rev-vdW-DF2 run on Cu-substituted ZrSi2(021) (Si-terminated, one Si → Cu, site depth 0.4 Å), axes c < a < b, Cu relaxes off the site finished: Cu height above the topmost atoms of the clean surface = -2.18 Å, off-centre displacement of the copper atom = 1.77 Å, shortest Cu–Si distance = 2.25 Å, net charge on copper (Bader partitioning) = -0.74 e, maximum relaxation distance of any host atom = 0.27 Å
rev-vdW-DF2 run on Cu in place of one Si atom 0.4 Å below the Sc-terminated ScSi(010) surface, axes c < a < b finished: Cu height above the topmost atoms of the clean surface = -0.46 Å, off-centre displacement of the copper atom = 0.07 Å, shortest Cu–Si distance = 2.39 Å, shortest Cu–Sc distance = 2.70 Å, net charge on copper (Bader partitioning) = -1.32 e, maximum relaxation distance of any host atom = 0.06 Å